IrP2 (P2_1/c), wavelength: 630, thickness: 600, diameter: 10, bias: 0.5, gap: HSE06, bands: semilocal / HSE06, with r2SCAN's spin-orbit correction / calculated band gap in the photodiode 1.16 eV
Sc4Ga2O9 (Cmc2_1), wavelength: 213, thickness: 1200, diameter: 40, bias: 3, gap: HSE06, bands: semilocal / HSE06, with r2SCAN's spin-orbit correction / calculated band gap in the photodiode 5.38 eV
CdCN2 (R-3m) / HSE06, with r2SCAN's spin-orbit correction / calculated band gap in the photodiode 3.65 eV
Zn4Ge3Se10 (I-42d) / HSE06, with r2SCAN's spin-orbit correction / calculated band gap in the photodiode 2.03 eV
MgGe4Se2 (R-3m), wavelength: 850, thickness: 1500, diameter: 30, bias: 3, gap: HSE06, bands: hse06 / HSE06, with r2SCAN's spin-orbit correction / calculated band gap in the photodiode 0.76 eV
HgZnSe2 (Pna2_1), wavelength: 670, thickness: 2500, diameter: 30, bias: 5, gap: HSE06, bands: semilocal / HSE06, with r2SCAN's spin-orbit correction / calculated band gap in the photodiode 0.91 eV
La2Sn2O7 (Fd-3m), wavelength: 193, thickness: 2000, diameter: 50, bias: 3, gap: HSE06, bands: semilocal / HSE06, with r2SCAN's spin-orbit correction / calculated band gap in the photodiode 4.47 eV
Si11As4 (F-43m), wavelength: 850, thickness: 600, diameter: 5, bias: 1.2, gap: HSE06, bands: hse06 / HSE06, with r2SCAN's spin-orbit correction / calculated band gap in the photodiode 1.03 eV
BaCd4Se2S3 (P-4m2), wavelength: 355, thickness: 2000, diameter: 80, bias: 5, gap: HSE06, bands: semilocal / HSE06, with r2SCAN's spin-orbit correction / calculated band gap in the photodiode 2.10 eV
rosiaite-type CaSb2O6, wavelength: 193, thickness: 2000, diameter: 80, bias: 5, gap: HSE06, bands: semilocal / HSE06, with r2SCAN's spin-orbit correction / calculated band gap in the photodiode 4.79 eV
Rb2Sn2O3 (R-3m), wavelength: 580, thickness: 600, diameter: 10, bias: 0.5, gap: HSE06, bands: semilocal / HSE06, with r2SCAN's spin-orbit correction / calculated band gap in the photodiode 1.55 eV
BaCaInSbO6 (P2_1), wavelength: 266, thickness: 1200, diameter: 40, bias: 3, gap: HSE06, bands: semilocal / HSE06, with r2SCAN's spin-orbit correction / calculated band gap in the photodiode 3.44 eV
CdZnGeSiAs4 (I-4), wavelength: 630, thickness: 500, diameter: 5, bias: 0, gap: HSE06, bands: semilocal / HSE06, with r2SCAN's spin-orbit correction / calculated band gap in the photodiode 1.00 eV
Sn3S4 (C2/m) / HSE06, with r2SCAN's spin-orbit correction / calculated band gap in the photodiode 0.74 eV
chalcopyrite CuBS2, wavelength: 355, thickness: 2000, diameter: 80, bias: 5, gap: HSE06, bands: semilocal / HSE06, without spin-orbit coupling / calculated band gap in the photodiode 2.76 eV
rock salt BaSe, wavelength: 355, thickness: 2000, diameter: 80, bias: 5, gap: HSE06, bands: semilocal / HSE06, with r2SCAN's spin-orbit correction / calculated band gap in the photodiode 2.67 eV
Y2CS (P6_3/mmc) / HSE06, with r2SCAN's spin-orbit correction / calculated band gap in the photodiode 0.56 eV
Ga3AlO6 (R3) / HSE06, with r2SCAN's spin-orbit correction / calculated band gap in the photodiode 5.27 eV
Ru4Te7Se (R3), wavelength: 670, thickness: 2500, diameter: 30, bias: 5, gap: HSE06, bands: semilocal / HSE06, with r2SCAN's spin-orbit correction / calculated band gap in the photodiode 0.84 eV